Computed values

We ran PBE on K6SbPTe8 (Amm2, no. 38) and found that its heat of formation is -0.64 eV per atom.

When an ultrathin sheet of ordered GaSe0.5S0.5 is calculated with WC, the calculated energy gap is 2.21 eV.

In experiments on unstrained AlN (hexagonal, P63mc), the band gap is 5.9 eV (293 K). We ran PBEsol0 on 2H-aluminum nitride (-4.5% biaxial strain in the (11-20) plane) and found that its calculated lowest direct bandgap is 6.275 eV.

We ran PBEsol on MgZn4O5 (I-4) (+2% biaxial strain in the (001) plane, other dimensions held) and found that its average nearest-neighbor distance is 1.998 Å, its minimum first-shell coordination distance d_min of Zn is 1.998 Å and its longest center-to-vertex distance in the Zn coordination polyhedron is 2.005 Å.

When ordered In0.5Ga0.5N (P-4m2, no. 115) is calculated with r2SCAN+D4, the softest optical mode frequency at q = 0 (negative if unstable) is 151.2 cm^-1.

When ordered Sn0.5Si1.5GeC (Cm, no. 8) is calculated with LAK (remark: doubtful: it includes the strain energy of another functional's geometry), the heat of formation is 0.36 eV per atom.

We ran PBE on scandium niobate (P-4m2, no. 115) and found that its volume is 10.8 Å^3/atom.

We ran PBE on Sr4ScNbSe8 (C2/m, no. 12) (at 2 GPa) and found that its volume is 28.1 Å^3/atom.

We ran r2SCAN on zirconium germanate (I-4m2, no. 119) (-1.5% biaxial strain in the (110) plane) and found that its calculated lowest direct bandgap is 3.999 eV.

When cadmium indium selenide (P-42m, no. 111) is calculated with PBEsol (remark: without LO-TO splitting), the maximum zone-center phonon frequency (no LO-TO splitting) is 210 cm^-1.

We ran MACE-MPA-0 (machine-learned potential) on ordered Sn0.75Si0.25Se2 (Immm, no. 71) and found that its heat of formation is -0.11 eV per atom.

When an ultrathin sheet of ordered WSe1.5Te0.5 (+3.2% biaxial strain in its plane) is calculated with HSE06, the calculated energy gap is 1.56 eV.

When ordered Cd0.25Zn0.75S0.5Se0.5 (R3m, no. 160) (+2.4% biaxial strain in the (11-20) plane, other dimensions held) is calculated with PBEsol (remark: without LO-TO splitting), the maximum zone-center phonon frequency (no LO-TO splitting) is 308 cm^-1.

We ran rev-vdW-DF2 on MoReS4 (P-6m2) (on the lattice of MoReSe4) and found that its magnetic moment is 0.03 μ_B/atom.

When PbS (Fm-3m) is measured, the formation enthalpy is -100 kJ/mol (298 K). When lead sulfide (Cmcm, no. 63) is calculated with LDA, the heat of formation is -0.59 eV per atom.

When ordered Ta0.75Nb0.25Co2 (P3m1, no. 156) is calculated with PET-OMat-S (machine-learned potential), the softest optical mode frequency at q = 0 (negative if unstable) is 43.92 cm^-1.